Simulation summary

## NiAgAl2 (P4/mmm), neutral Ni-on-Al antisite, 32-atom cell
LDA results
DOS within ~0.4 eV of EF: 0.332 states/eV per atom